At the PET-OMat-S (machine-learned potential) level, intermetallic MnPt2Sn4 in R-3m shows a Voigt–Reuss–Hill shear modulus of 28.31 GPa, a VRH-averaged elastic modulus E of 75.82 GPa, an elastic stiffness c11 of 101.5 GPa, an elastic stiffness c12 of 58.64 GPa, an elastic stiffness c13 of 64.87 GPa and an elastic stiffness c33 of 138.5 GPa. At the PET-OMat-S (machine-learned potential) level, In2Ga5Sb7 (indium gallium antimonide) in Cm shows a Voigt–Reuss–Hill shear modulus of 23.69 GPa, a VRH-averaged elastic modulus E of 59.36 GPa, a Poisson's ratio from the Hill-averaged bulk and shear moduli of 0.253 and an empirical-model Hv of 3.576 GPa. According to MACE-MPA-0 (machine-learned potential), Ga2GeO5 in C2/c has a Voigt–Reuss–Hill shear modulus of 58.27 GPa, a VRH-averaged elastic modulus E of 154.2 GPa, a Poisson's ratio from the Hill-averaged bulk and shear moduli of 0.323, an isotropic aggregate VP of 6.480 km s⁻¹, a polycrystalline transverse sound velocity of 3.316 km s⁻¹ and a θD from the mean sound velocity of 490.8 K. According to SevenNet-0 (machine-learned potential), intermetallic CrZn3Ir5 in Imm2 has a Voigt–Reuss–Hill shear modulus of 32.86 GPa, a VRH-averaged elastic modulus E of 93.25 GPa, a frequency of the highest optical mode at Γ in the computed cell of 212.8 1/cm, an alloy formation enthalpy from the I4/mmm parent compounds CrIr8 and CrZn8 of -36.05 meV atom⁻¹, a Poisson's ratio from the Hill-averaged bulk and shear moduli of 0.419 and an isotropic aggregate VP of 3.845 km s⁻¹. According to SevenNet-l3i5+D3(BJ) (machine-learned potential), ordered AgAl0.5Ga0.5S2 in I-4 has a Voigt–Reuss–Hill shear modulus of 14.19 GPa, a VRH-averaged elastic modulus E of 39.87 GPa, a frequency of the highest optical mode at Γ in the computed cell of 429.2 1/cm, an alloy formation enthalpy from the I-42d parent compounds AgGaS2 and AgAlS2 of 0.734 meV atom⁻¹, a Poisson's ratio from the Hill-averaged bulk and shear moduli of 0.405 and an isotropic aggregate VP of 4.526 km s⁻¹. At the GGA-PBEsol level, CdIn2SnAs4 in I-42m shows a Voigt–Reuss–Hill shear modulus of 25.16 GPa, a VRH-averaged elastic modulus E of 65.54 GPa, an elastic stiffness c11 of 76.96 GPa, an elastic stiffness c12 of 44.50 GPa, an elastic stiffness c13 of 44.48 GPa and an elastic stiffness c33 of 76.32 GPa. According to PET-MAD-S 1.6 (machine-learned potential), intermetallic CaPd4Ga2Al in R-3m has a Voigt–Reuss–Hill shear modulus of 34.84 GPa, a VRH-averaged elastic modulus E of 92.09 GPa, an elastic stiffness c11 of 179.2 GPa, an elastic stiffness c12 of 93.91 GPa, an elastic stiffness c13 of 57.10 GPa and an elastic stiffness c33 of 83.43 GPa. At the MACE-MPA-0 (machine-learned potential) level, Ba2Zn4SiGe3O14 in Pm shows a Voigt–Reuss–Hill shear modulus of 26.28 GPa, a VRH-averaged elastic modulus E of 71.30 GPa, a frequency of the highest optical mode at Γ in the computed cell of 931.1 1/cm, an alloy formation enthalpy from the Cmcm parent compounds BaZn2Si2O7 and BaZn2Ge2O7 of 0.838 meV atom⁻¹, a Poisson's ratio from the Hill-averaged bulk and shear moduli of 0.356 and an isotropic aggregate VP of 5.118 km s⁻¹. According to PET-MAD-S 1.6 (machine-learned potential), ScZrIrAg in F-43m has a Voigt–Reuss–Hill shear modulus of 37.03 GPa, a VRH-averaged elastic modulus E of 101.6 GPa, an elastic stiffness c11 of 177.9 GPa, an elastic stiffness c12 of 110.4 GPa, an elastic stiffness c44 of 39.37 GPa and a Poisson's ratio from the Hill-averaged bulk and shear moduli of 0.372. According to PET-OMat-S (machine-learned potential), Au9Cu in P2/m (remark: doubtful) has a Voigt–Reuss–Hill shear modulus of 13.92 GPa, a VRH-averaged elastic modulus E of 40.38 GPa, a frequency of the highest optical mode at Γ in the computed cell of 169.9 1/cm, a Poisson's ratio from the Hill-averaged bulk and shear moduli of 0.451, an isotropic aggregate VP of 2.970 km s⁻¹ and a polycrystalline transverse sound velocity of 0.892 km s⁻¹. At the MACE-MPA-0 (machine-learned potential) level, intermetallic Ca3Pd2 in P4/mbm shows a Voigt–Reuss–Hill shear modulus of 20.64 GPa, a VRH-averaged elastic modulus E of 53.41 GPa, an elastic stiffness c11 of 68.16 GPa, an elastic stiffness c12 of 32.49 GPa, an elastic stiffness c13 of 33.23 GPa and an elastic stiffness c33 of 55.81 GPa. At the MACE-MPA-0 (machine-learned potential) level, Sr2Mg2Zn3AuGa4 in Cm shows a Voigt–Reuss–Hill shear modulus of 26.84 GPa, a VRH-averaged elastic modulus E of 68.08 GPa, a frequency of the highest optical mode at Γ in the computed cell of 198.9 1/cm, an alloy formation enthalpy from the P-3m1 parent compounds SrMgZn2Ga2 and SrMgAu2Ga2 of -1.355 meV atom⁻¹, a Poisson's ratio from the Hill-averaged bulk and shear moduli of 0.268 and an isotropic aggregate VP of 3.830 km s⁻¹. At the GGA-PBEsol level, Fr2RbLuF6 in Fm-3m shows a Voigt–Reuss–Hill shear modulus of 12.69 GPa, a VRH-averaged elastic modulus E of 33.58 GPa, an elastic stiffness c11 of 67.67 GPa, an elastic stiffness c12 of 13.74 GPa and an elastic stiffness c44 of 7.24 GPa. According to GGA-PBEsol, intermetallic HfIr3 in Pm-3m has a Voigt–Reuss–Hill shear modulus of 167.5 GPa, a VRH-averaged elastic modulus E of 425.0 GPa, an elastic stiffness c11 of 447.0 GPa, an elastic stiffness c12 of 236.2 GPa, an elastic stiffness c44 of 228.5 GPa and a Poisson's ratio from the Hill-averaged bulk and shear moduli of 0.269. According to PET-OMat-S+D3(BJ) (machine-learned potential), RbTlCdSe2 (rubidium thallium cadmium selenide) in C2/m has a Voigt–Reuss–Hill shear modulus of 8.87 GPa, a VRH-averaged elastic modulus E of 22.60 GPa, a Poisson's ratio from the Hill-averaged bulk and shear moduli of 0.275, an isotropic aggregate VP of 2.236 km s⁻¹, a polycrystalline transverse sound velocity of 1.246 km s⁻¹ and a θD from the mean sound velocity of 129.3 K. At the MEAM (force field) level, intermetallic VNi3 in Pmmn shows a Voigt–Reuss–Hill shear modulus of 132.1 GPa, a VRH-averaged elastic modulus E of 326.4 GPa, a Poisson's ratio from the Hill-averaged bulk and shear moduli of 0.236, an isotropic aggregate VP of 6.965 km s⁻¹, a polycrystalline transverse sound velocity of 4.095 km s⁻¹ and a θD from the mean sound velocity of 590.8 K. According to PET-OMat-S (machine-learned potential), PdAu2Sn2Sb2 (palladium gold tin antimonide) in C2/m has a Voigt–Reuss–Hill shear modulus of 19.10 GPa, a VRH-averaged elastic modulus E of 52.68 GPa, a Poisson's ratio from the Hill-averaged bulk and shear moduli of 0.379, an isotropic aggregate VP of 3.177 km s⁻¹, a polycrystalline transverse sound velocity of 1.403 km s⁻¹ and a θD from the mean sound velocity of 163.5 K. According to EAM (force field), intermetallic Ni7Al in I4/mmm has a Voigt–Reuss–Hill shear modulus of 73.65 GPa, a VRH-averaged elastic modulus E of 194.0 GPa, an elastic stiffness c11 of 224.2 GPa, an elastic stiffness c12 of 157.7 GPa, an elastic stiffness c13 of 154.7 GPa and an elastic stiffness c33 of 212.2 GPa. At the PET-OMat-S (machine-learned potential) level, intermetallic AuSn2Bi in R-3m shows a Voigt–Reuss–Hill shear modulus of 20.46 GPa, a VRH-averaged elastic modulus E of 54.57 GPa, an elastic stiffness c11 of 86.19 GPa, an elastic stiffness c12 of 44.48 GPa, an elastic stiffness c13 of 36.89 GPa and an elastic stiffness c33 of 83.31 GPa. At the PET-MAD-S 1.6 (machine-learned potential) level, ordered Mg0.5Zn0.5Se0.5Te0.5 in R3m shows a Voigt–Reuss–Hill shear modulus of 18.81 GPa, a VRH-averaged elastic modulus E of 49.83 GPa, a Poisson's ratio from the Hill-averaged bulk and shear moduli of 0.324, an isotropic aggregate VP of 4.030 km s⁻¹, a polycrystalline transverse sound velocity of 2.055 km s⁻¹ and a θD from the mean sound velocity of 226.8 K. At the HSE level, Y2Ge2O7 in P43212 shows a Voigt–Reuss–Hill shear modulus of 62.81 GPa, a VRH-averaged elastic modulus E of 164.9 GPa, an elastic stiffness c11 of 266.0 GPa, an elastic stiffness c12 of 90.86 GPa, an elastic stiffness c13 of 82.97 GPa and an elastic stiffness c33 of 274.8 GPa. At the SevenNet-0 (machine-learned potential) level, intermetallic TiTaNbIr in F-43m shows a Voigt–Reuss–Hill shear modulus of 23.90 GPa, a VRH-averaged elastic modulus E of 69.38 GPa, an elastic stiffness c11 of 257.7 GPa, an elastic stiffness c12 of 227.7 GPa, an elastic stiffness c44 of 32.63 GPa and a Poisson's ratio from the Hill-averaged bulk and shear moduli of 0.451. According to PET-OMat-S (machine-learned potential), InAl2As3 (indium aluminum arsenide) in Cc has a Voigt–Reuss–Hill shear modulus of 33.90 GPa, a VRH-averaged elastic modulus E of 85.69 GPa, a Poisson's ratio from the Hill-averaged bulk and shear moduli of 0.264, an empirical-model Hv of 5.118 GPa, an isotropic aggregate VP of 4.959 km s⁻¹ and a polycrystalline transverse sound velocity of 2.808 km s⁻¹. According to PET-MAD-S 1.6 (machine-learned potential), ordered Cd1.5Hg0.5GeTe4 in C2 has a Voigt–Reuss–Hill shear modulus of 11.83 GPa, a VRH-averaged elastic modulus E of 30.59 GPa, a frequency of the highest optical mode at Γ in the computed cell of 232.2 1/cm, an alloy formation enthalpy from the I-42m parent compounds Hg2GeTe4 and Cd2GeTe4 of 0.052 meV atom⁻¹, a Poisson's ratio from the Hill-averaged bulk and shear moduli of 0.293 and an isotropic aggregate VP of 2.660 km s⁻¹.